Simulation summary

r²SCAN+rVV10 predicts that ZrCp(NMe2)3 adsorbed on amorphous Si3N4 with 4.3 NH2 and 4.3 NH per nm² (coverage 0.86 per nm², intact) (remark: partly dissociated, with a bond stretched by over 18%; one small patch, and a learned potential made the glass; the surface is metastable, as it has a lower form; a bond of the surface opens) has a shortest Zr-N bond length between adsorbate and surface of 2.39 Å, a shortest N-Si bond length between adsorbate and surface of 1.81 Å, a largest-magnitude change in Zr-N bond length on adsorption (signed) of 0.468 Å, a largest-magnitude change in Zr-C bond length on adsorption (signed) of -0.054 Å and a largest-magnitude change in C-N bond length on adsorption (signed) of 0.031 Å.